DFT results

Calculations on Ba3Al2P4 in Pnma with HSE06 + SOC yield an undoped conductivity σ divided by scattering time τ at 900 K of 3.1e-05 ×10¹⁸ per Ω m s.